DFT results

[r2SCAN+rVV10] In5P3Te3 (space group Cm), (1 0 0) surface: γ_surf = 0.58 J/m2
[r2SCAN+rVV10] OsIn3 (space group P4_2/mnm), (2 2 1) surface: γ_surf = 1.37 J/m2
[HSE06] Hg7In32CrSe24 (space group P1): computed Eg = 0.00 eV
[r2SCAN] Pd4AgGa (space group C2/m): enthalpy of formation = -0.34 eV/atom
[r2SCAN+U] NiTaO4 (space group I4_1md): cell volume per atom = 10.7 Å^3/atom
[r2SCAN] Ca2Zr3O8 (space group C2/m): net magnetization = 0.00 Bohr magnetons per atom
[RPBE] Hf4ZrN5 (space group I4/m): RPBE-calculated oxygen adsorption energy ΔE_O* = -1.247 eV
[r2SCAN] Rh2HfIn (space group I4/mmm): net magnetization = 0.00 Bohr magnetons per atom
[HSE06] KY(SeO4)2 (space group I-4): computed Eg = 5.73 eV
[r2SCAN+D4] Mo2TeSe3 (space group Cmce): net magnetization = 0.00 Bohr magnetons per atom
[r2SCAN] TmFe6Sn6 (space group P6/mmm): enthalpy of formation = -0.07 eV/atom
[r2SCAN+rVV10] CaMoO4 (space group I4_1/amd): calculated density = 3.77 g/cm^3, energy above the convex hull of competing phases = 60 meV atom⁻¹, energy of cohesion = 6.00 eV/atom [experiment: CaMoO4 (tetragonal 4/m, I41/a): density 4255 kg/m³ (single crystal)]
[r2SCAN+rVV10] ordered CdTe0.75S0.25 (space group P-43m): net magnetization = 0.00 Bohr magnetons per atom
[HSE06] TiSnO4 (space group I4_1md): minimum vertical separation between the two lowest conduction bands near the CBM (HSE06, up to 5 eV) = 0.52 eV
[r2SCAN+U] CaFeF5 (space group P21/c), (10-2) surface: γ_surf = 0.47 J/m2
[r2SCAN+rVV10] Na2PdF4 (space group P2_1/c): bulk elastic modulus = 48 GPa
[r2SCAN+U] V2O3 (space group C2/c): calculated density = 4.91 g/cm^3, energy above the convex hull of competing phases = -47 meV atom⁻¹ [experiment: V2O3 (corundum, R-3c): density 4.87 g/cm³ (given as specific gravity)]
[r2SCAN+rVV10] Si2BAs (space group I-42d): enthalpy of formation = -0.10 eV/atom
[the study of doping limits (r2SCAN+rVV10, against HSE06's band edges)] rock-salt TlCl: p-type doping limit above the VBM = 0.03 eV
[PBE0] FeSi17N24 (space group Pm): computed Eg = 1.68 eV
[r2SCAN+U] LuGa8V7O24 (space group P-3m1): calculated density = 5.81 g/cm^3, energy above the convex hull of competing phases = 55 meV atom⁻¹
[r2SCAN] GdSbO4 (space group C2/c): highest magnetic moment on any atom = 6.86 μB, μ0M = 0.00 T, min(E_non-FM) − EFM = -2 meV per magnetic atom
[r2SCAN] Li2Sr2Zn15 (space group R-3m): shear modulus of elasticity = 41 GPa, Young's modulus of elasticity = 103 GPa
[HSEsol] Pb7CuSn24Te32 (space group Cm): enthalpy of formation = -0.30 eV/atom